Calculated properties

amorphous InGaZnO4, O atom (neighbours Ga at 1.89 Å (which has 4 O), Ga at 2.08 Å (5 O), In at 2.27 Å (6 O), In at 2.31 Å (4 O); 2.75 Å from the defect) at an O vacancy holding one H (charge 0; as H on metal; the missing O was bonded to 1 In, 1 Ga and 1 Zn; nearest metals Ga at 1.8 Å, Zn at 2.1 Å, In at 2.5 Å, Zn at 2.7 Å and Zn at 3.2 Å)
functional: HSE06 on r2SCAN geometries
remark: not checked against measurements; a learned potential made the glass; it may ionize in a larger cell; this form is never the stable one in HSE06
¹⁷O isotropic hfcc: -86.0 MHz
oxygen-17 principal hyperfine parameter A of smallest magnitude: -76.0 MHz
¹⁷O hyperfine tensor eigenvalue of second-largest magnitude: -76.0 MHz
¹⁷O HFC tensor principal value of greatest magnitude: -107 MHz